DFT results

The band of the rock of CH3 bonded to C (the 4th highest in wavenumber of 5 such; one mode per cell) at the reacting site after the step O-SiMe3* + [AlMe2(OiPr)]2 → O-Al2Me3(OiPr)2* + SiMe4 (earlier: SiMe3(NMe2) binds at O-H and loses NMe2 as HNMe2) on α-cristobalite SiO2(101) with 4.9 single silanols per nm² (1.6 nm² cell) was studied in r2SCAN+rVV10 (remark: the product may have lower forms), where its share of the named motion in the band equals 28 %.